Cs4S3Se2Te in P1, ordered, space group P1, 75% unlike pairs / LC-ωPBE (remark: doubtful: a label or description may not fit the structure that was computed) / calculated energy band gap 6.88 eV
B2ClBr5 in Pm / DSH / calculated energy band gap 7.28 eV